First-principles data

RbCaH₂F in P4/mmm, No. 123 was studied in CAM-B3LYP, where its lowest optical phonon frequency at Γ (imaginary shown as negative) equals 64.74 1/cm.